Computed values

optB88-vdW//r2SCAN+rVV10 run on Ru(0001) (clean surface), reaction CHO2* → H* + CO2 at a full inhibitor layer of HCOOH (bound by HCOOH → CHO2* + ½ H2; 7.6 per nm²), 1.57 nm² of surface per supercell (remark: r2SCAN+rVV10 missed its lab check on layers' densities and losses) finished: ΔE_rxn to the adsorbed products = 1.04 eV, ΔE_rxn to the separated products = 0.99 eV, energy of desorption of the volatile product = -0.04 eV
optB88-vdW//rev-vdW-DF2 run on the reaction CH3CHCHCH2* → CH2CHCHCH2* + H* on Mo(110) (remark: not checked against measurements) finished: reaction energy with each species adsorbed separately = -0.47 eV